Computed values

isolated Au adatom on the clean p(2×2) buckled-dimer Si(100) surface, unreacted with the surface by rev-vdW-DF2 (remark: the same calculation in r2SCAN+rVV10 missed its lab check; may include a change of the surface itself) => adatom adsorption energy vs. free atom, sign chosen so that positive means bound 3.33 eV